Task: estimate the r²SCAN result for tetragonal CoPt12Zn3 (space group P4/mmm).
Answer: net spin moment 0.0 μB/atom

Q: What does r²SCAN+rVV10 give for monoclinic Nb2WS6 (space group C2/m)?
A: The mean imaginary part of the interband dielectric function from 800 to 2500 nm is 9.1.

Q: What does r²SCAN+rVV10 give for hexagonal Li2Ba2BiP (space group P-6m2)?
A: The P 3p electron count per atom (filled states) is 4.9 and the centroid of the occupied P 3p PDOS (E_VBM = 0) is -1.55 eV.

Q: What does r²SCAN give for tetragonal Hf4GeSi (space group I422)?
A: The principal component of the electric field gradient at the hafnium site is -5.67 ×10²¹ V/m², the hafnium electric field gradient (EFG) asymmetry parameter is 0.29, the size of the Hf NMR quadrupolar coupling CQ is 462 MHz, the maximum hafnium nuclear quadrupole resonance (NQR) frequency is 98.2 MHz, the principal component of the electric field gradient at the germanium site is 11.4 ×10²¹ V/m² and the germanium electric field gradient (EFG) asymmetry parameter is 0.00.